Simulation summary

Compound	Space group	System	Functional	Remark	Result
ZnInGaO4	#160	Fe at the Ga position (Fe_Ga), ordered structure, charge state +1, 4 unpaired electrons	HSE06 (partly with r2SCAN force constants) + T-matrix	not checked against measurements; the defect's scattering is probably a little low; a charged defect's resonance can depend on the cell's size; leaves out scattering by the defect's spin or reorientation; the change in the bonds probably reaches beyond the atoms calculated; the real, disordered material conducts heat much less well	ν_res, lowest resonant scattering frequency of phonons, sharp or broad, from phase shifts 5.1 THz
clean (111) facet of bixbyite-structured In2O3	-	F atom (bonded to In of the surface) of reacted ClF3 (split into ClF2 (on In and O) and F (on In)), at a coverage of 0.56/nm²	PBEsol ΔSCF on r2SCAN+rVV10 geometries	not checked against measurements; other products may be lower	F 1s core-level shift vs. the mean of the 3 F atoms bonded to Cl in gas-phase ClF3 -4.19 eV
single Re adatom on the Cu(111) surface	-	-	RPBE	the same calculation in r2SCAN+rVV10 missed its lab check on metal adatoms	adsorption energy referenced to the isolated gas-phase atom (negative if bound) -2.284 eV
sinoite (Si2N2O)	-	Co at the Si position (Co_Si), charge -2, spin 3/2, about C1 symmetry, nucleus: N with 2 Si at 1.65 Å and 1 Co at 1.96 Å, 1.96 Å from the atom with the most spin, the lower in isotropic coupling's size of 2 such	DD-PBE0 on HSE06 geometries	-	¹⁴N isotropic hyperfine coupling constant 4.39 MHz; ¹⁴N anisotropic hyperfine constant b (A∥ = a + 2b) 0.74 MHz; Voronoi atomic spin population ρ 0.050 electrons
α-cristobalite SiO2(101) with a surface OCH3 density of 4.9 nm⁻²	-	surface C atom (bonded to 3 H, and to S of the adsorbate; 0.8 Å above the adsorbate-free surface's top heavy atom) beside reacted EtSH (split into C3H8S (with CH3 from the slab, with no bond to the surface) and H (on O)), at a coverage of 0.61/nm²	r2SCAN ΔSCF on r2SCAN+rVV10 geometries	its lab check passed, but had no case like this; other products may be lower	C 1s binding energy (referenced to the vacuum level of the adsorbate-free surface, calibrated to one measured line) 290.17 eV
diamond-cubic Ge	Fd-3m	As on Ge's site next to Sb on Ge's site, at the measured lattice, charge 0	r²SCAN	such values missed their lab check; one k-point can split like atoms by about 0.3 eV	average change in germanium 2p binding energy from its perfect-crystal value for 3 atoms 2.7 Å from the defect center (initial-state approximation) 0.06 eV; average change in germanium 2p binding energy from its perfect-crystal value for 3 atoms 3.8 Å from the defect center (initial-state approximation) 0.02 eV; average change in germanium 2p binding energy from its perfect-crystal value for 3 atoms 4.0 Å from the defect center (initial-state approximation) 0.07 eV; average change in germanium 2p binding energy from its perfect-crystal value for 3 atoms 4.3 Å from the defect center (initial-state approximation) -0.12 eV; average change in germanium 2p binding energy from its perfect-crystal value for 3 atoms 5.0 Å from the defect center (initial-state approximation) -0.02 eV; average change in germanium 2p binding energy from its perfect-crystal value for 3 atoms 6.4 Å from the defect center (initial-state approximation) -0.14 eV
Ru	#194	pair of substitutional manganese (replacing ruthenium) and interstitial carbon atoms, 96-atom host supercell	RPBE on rescaled r2SCAN geometries	not checked against measurements; the functionals find different magnetic states; only an order of magnitude, with no vibrational entropy	equilibrium log₁₀[c_pair/(c1 c2)] in dilute solution at 100 °C (c1 and c2 for unpaired atoms, all concentrations per host atom) 5.0; equilibrium log₁₀[c_pair/(c1 c2)] in dilute solution at 400 °C (c1 and c2 for unpaired atoms, all concentrations per host atom) 3.1
monoclinic ZrO2	-	pair made of C at the O position and Nb at the Zr position (C_O–Nb_Zr), charge 0, spin 1/2, on the O site with 4 Zr at a mean 2.21 Å, about C1 symmetry, nucleus: Zr with 6 O at 2.04 to 2.32 Å and 1 C at 2.27 Å, 2.27 Å from the atom with the most spin	r2SCAN on HSE06 geometries	this charge is never the stable one	Voronoi atomic spin population ρ 0.024 electrons
monoclinic Ga2O3	-	Sr at the Ga position (Sr_Ga), 6-fold O-coordinated Ga site, mean distance 2.00 Å, total magnetic moment 1 μB for q = +2 and 2 μB for q = +1	HISS	the same atoms are lower as another defect; the spin is unsure; may be a broken-symmetry spin state; such values missed their lab check	Franck–Condon relaxation energy in charge state +2 after a vertical transition from charge state +1 1.23 eV; S (q = +2, from the q = +1 geometry) 32; effective mode energy in charge state +2, one-dimensional +2/+1 configuration coordinate 33 meV; Franck–Condon relaxation energy in charge state +1 after a vertical transition from charge state +2 1.45 eV; S (q = +1, from the q = +2 geometry) 33; effective mode energy in charge state +1, one-dimensional +2/+1 configuration coordinate 39 meV
a-HfO2/a-SiO2 interface with a nearby oxygen vacancy	-	2.0 Å deep in a-HfO2, measured from interface 1	r²SCAN	one site in one model; a metastable level in HSE06; the glass itself may hold the carrier; the defect moves or rebonds away from this site; a nearby site is lower; a lower state of another sort isn't counted; a lower structure may be missing; the same calculation in HSE06 missed its lab check	trap energy ET − EV for the +2/+1 transition, with respect to the a-HfO2 valence band 3.58 eV
gaseous W(NtBu)2(NMe2)	-	name: bis(tert-butylimido)(dimethylamido)tungsten	binary-encounter-Bethe (BEB) theory on G0W0 levels//ωB97X-D3(BJ)	not checked against measurements	electron collisional ionisation rate coefficient in a Maxwellian plasma with kT_e = 2 eV 1.7e-15 m³/s; electron collisional ionisation rate coefficient in a Maxwellian plasma with kT_e = 3 eV 1.1e-14 m³/s; electron collisional ionisation rate coefficient in a Maxwellian plasma with kT_e = 5 eV 6.5e-14 m³/s; electron collisional ionisation rate coefficient in a Maxwellian plasma with kT_e = 10 eV 3.2e-13 m³/s
HfC	#225	tin impurity atoms dissolved, chemical-potential range limited by precipitation of the pure elements or by vacancies forming spontaneously, without other compounds as competing phases	RPBE on r2SCAN geometries	the same calculation in r2SCAN missed its lab check; this route is in doubt	activation energy for Hf-vacancy-mediated diffusion at equilibrium under Hf-rich conditions, referenced to the most stable site 11.30 eV; C-rich equilibrium activation enthalpy of diffusion via V_Hf, with its most stable site as the zero of energy 10.18 eV
InSb (F-43m) with Si replacing 6.25% of the Sb atoms (9.0×10²⁰ cm⁻³)	-	regular array of uncharged dopant atoms, r2SCAN+rVV10-optimized cell of the undoped host, spin-orbit effects omitted	LAK on r2SCAN geometries	not checked against measurements	VBM energy of the doped crystal relative to the pristine VBM, after alignment at the host cores 0.081 eV; unfolded spectral weight of the valence band maximum 99 %; atom-projected weight of Si at the valence band edge EV 3.0 %; EC(doped) − EC(undoped) with the host cores aligned 0.081 eV; Bloch spectral weight of the CB edge 99 %; atom-projected weight of Si at the conduction band edge EC 2.5 %
(10-10) surface of AlN with one NH2 group bound to each outermost aluminum atom and one hydrogen atom to each outermost nitrogen atom	-	Si atom (in SiH3; bonded to 3 H, and to N of the surface) of the adsorbed product of the step N-H* + SiH3(NiPr2) → N-SiH3* + HNiPr2, at a coverage of 1.08/nm²	r2SCAN ΔSCF on r2SCAN+rVV10 geometries	not checked against measurements; the product may have lower forms	chemical shift of the silicon 2p3/2 binding energy relative to silicon bound to 3 H and N in SiH3(NiPr2) vapour -1.31 eV; Si 2p3/2 initial-state shift with respect to Si bound to 3 H and N in the gas-phase SiH3(NiPr2) molecule -0.33 eV; final-state relaxation contribution to the Si 2p3/2 BE shift with respect to the Si atom bonded to 3 H and N in the gas-phase SiH3(NiPr2) molecule -0.98 eV
IrAl(001)/KNbO3(001)/IrAl(001) capacitor (P4mm film, Ir-terminated electrodes) under short-circuit boundary conditions	-	16 cation planes thick, ending in NbO2 below and KO above, CsCl-type IrAl strained to fit the film, abrupt single-domain model, polarized toward the top interface, reached by spontaneous reversal from the opposite polarity	TASK on r2SCAN+rVV10 geometries	the same calculation in HSE06 missed its lab check; the electrode is strained by up to 6.1%; sensitive to the k-mesh; carriers spilled into the film in r2SCAN+rVV10, so barriers and fields reflect a pinned band edge, not the interface	electron barrier Φe at the interface with negative bound polarization charge 0.27 eV; electron Schottky barrier height with polarization pointing toward the interface -0.30 eV; hole Schottky barrier height with polarization pointing away from the interface 2.17 eV; hole barrier Φh at the interface with positive bound polarization charge 2.74 eV
short-circuited capacitor of monoclinic P21/c ZrO2 (001) between N-terminated TiN(111) electrodes	-	8 cation planes thick, clamped to the polar phase's lattice, twofold axis a along the polar phase's long axis, rock-salt TiN strained to fit the film, abrupt single-domain model	PBEsol on r2SCAN+rVV10 geometries	not checked against measurements; the film didn't stay uniform, so its phase and any polarization are only the starting ones; an electrode reconstructed; an electrode reconstructed in the reference capacitor	ΔE vs. the same capacitor with a polar film -26 meV per formula unit